Simulation summary

Formula	Space group	System	observed	Functional	Remark	Magnetization M [μB per atom]
L12 Fe3Pt	Pm-3m	spins parallel	Fe3Pt (Cu3Au type, Pm-3m): saturation moment per atom = 2.24 μB (0 K, ordered state)	PBEsol+SOC	-	2.0
Ca3O7V2	I4/mmm	-	-	SOGGA11	-	0.0
Ge2NpRh2	I4/mmm	-	-	r2SCAN meta-GGA	-	0.9
Ag2FeS4Sn	Fmm2	-2% biaxial strain parallel to (001)	-	GGA-PBEsol	-	0.0
TiCrIrZn	F-43m	-1% uniaxial strain along [001]	-	rSCAN	-	0.7
CaNiO3Pt3S5	Cm	-	-	r2SCAN+rVV10	not the ground state	0.2
CoNi2Pd	P4/mmm	-	-	BEEF-vdW	-	0.8
CoCuSrZn	R3m	-	-	DFT-LDA	-	0.1